Q: What does PBE give for a neutral Ba vacancy in Ba2NbSnO6 (space group P4/mmm) (30-atom cell) (remark: doubtful)?
A: The density of states within about 0.4 eV of the Fermi energy is 0.068 states/eV per atom.

Task: estimate the r²SCAN result for L11 CuPt.
Answer: density of states within about 0.4 eV of the Fermi energy 0.474 states/eV per atom

Task: estimate the PW91 result for neutral Ge on the Sn site in Pb₂SnCGe₂ (space group P3m1, no. 156) (24 atoms per supercell).
Answer: density of states within about 0.4 eV of the Fermi energy 0.236 states/eV per atom

Q: What does PW91 give for P substituting for C (next to 2 Hf and 4 Ta) in HfTa3C4 (space group Pm-3m) (1 in 16)?
A: The density of states within about 0.4 eV of the Fermi energy is 0.310 states/eV per atom.

Q: What does PBE give for neutral interstitial B in NiAs-type nickel(II) telluride (biaxial ε_∥ = +0.5% on (0001), 32 atoms/cell)?
A: The density of states within about 0.4 eV of the Fermi energy is 0.619 states/eV per atom.

Q: What does r²SCAN give for a substitutional As impurity at the Ge site in Si₂CGe (space group P3m1, no. 156) (1 in every 9 substituted)?
A: The density of states within about 0.4 eV of the Fermi energy is 0.205 states/eV per atom.

Task: estimate the PBE result for Cu₂Sc (space group I4/mmm, no. 139).
Answer: density of states within about 0.4 eV of the Fermi energy 0.405 states/eV per atom

Task: estimate the PBE result for Ba2SrPt3Sb3 (space group R32).
Answer: density of states within about 0.4 eV of the Fermi energy 0.543 states/eV per atom

Task: estimate the r²SCAN result for NiFe₂ (space group Immm, no. 71).
Answer: density of states within about 0.4 eV of the Fermi energy 0.655 states/eV per atom, spin polarization near the Fermi level -56.92 % and maximum spin magnetic moment on a single atom 2.854 μ_B

Task: estimate the r²SCAN result for Zr₅HfN₆ (space group C2/m, no. 12).
Answer: density of states within about 0.4 eV of the Fermi energy 0.319 states/eV per atom

Task: estimate the WC result for a substitutional B impurity at the C site (next to 3 Nb and 3 Ta) in Ta₂NbTi₂C₅ (space group R3m, no. 160) (B doping level: 20%).
Answer: density of states within about 0.4 eV of the Fermi energy 0.304 states/eV per atom

Task: estimate the r²SCAN result for filled skutterudite Fe₄SrSb₁₂ (remark: doubtful).
Answer: density of states within about 0.4 eV of the Fermi energy 0.372 states/eV per atom and spin polarization near the Fermi level -80.78 %